We ran DFT (PBEsol) on the magnesium cyanamide (110) surface (I-42d) (6.3 Å thick layer) and found that its ionization energy is 6.5 eV.

We ran DFT (r2SCAN) on Ni2BiSbP2 (P2_1) and found that its mean distance from P to its 3 nearest neighbours is 2.319 Å.

When a neutral Zn antisite on the Al site (ZnAl) (site 2 of 2) in WZnAl2 (I-4m2) (cell size N_atoms = 36) is calculated with HISS, the density of states within about 0.4 eV of the Fermi level is 0.168 states/eV per atom.

When a neutral H interstitial in Sr4HfO6 (R-3c) (44-atom cell) is calculated with PBEsol0 (remark: doubtful), the net spin moment of the cell is 0.500 μB and the largest spin moment on one atom is 0.024 μB.

We ran DFT (PBEsol) on a substitutional Pd impurity at the Rh site (PdRh) in YRS (I4/mmm) (site fraction 1/10) and found that its density of states within about 0.4 eV of the Fermi level is 2.297 states/eV per atom.

We ran hybrid DFT (HSE06) on Ti2AlN MAX phase and found that its density of states within about 0.4 eV of the Fermi level is 0.336 states/eV per atom.

When the Ag3Cu (100) surface (P4/nmm) (8.5 Å thick layer) is calculated with DFT (r2SCAN) (remark: doubtful), the density of states within about 0.2 eV of the Fermi level is 0.351 states/eV per atom.

When a neutral vacancy on the B sublattice (VB) (site 2 of 6) in B8N3P4As (Pmm2) (cell size N_atoms = 64) is calculated with DFT (r2SCAN) (remark: doubtful: the result may have an error that comes from the set-up or the analysis), the mean outward shift of the defect site's first shell of neighbours is 0.263 Å.

When V substituting for Sn in ZnSnSb2 (I-42d) (25% V) is calculated with DFT (PBEsol) (remark: doubtful: the moment doesn't fit the electron count, so bands are partly filled on this k-mesh), the net spin moment of the cell is 1.221 μB and the largest spin moment on one atom is 1.460 μB.

When ScIrGa2 (Cmcm) is calculated with rev-vdW-DF2, the calculated band gap is 0.0 eV.

When Ga3Al4N3As4 (Imm2) is calculated with hybrid DFT (HSE06), the energy of formation is -0.4 eV/atom.

We ran DFT (r2SCAN) on a substitutional Mn impurity at the Ti site (MnTi) (14-fold site) in Ti5Ni3 (P4/mmm) (site fraction 1/20) and found that its density of states within about 0.4 eV of the Fermi level is 0.986 states/eV per atom.